Computed values

Within r2SCAN shifted to the HSE06 gap, rocksalt OZn is found to have a refractive index at long wavelengths of 2.08, an electronic permittivity of 4.31, a refractive index at 589 nm of 2.13, a Abbe number of 28, an onset of direct absorption at 1 per μm of 3.96 eV and a calculated onset above band gap of 1.22 eV. In experiments on OZn (wurtzite, P63mc), the refractive index is 2 (300 K) and the electronic permittivity is 3.75.
Ru6Al5P (ruthenium aluminum phosphide) (space group Immm) was studied in r2SCAN, where its bulk modulus equals 231 GPa.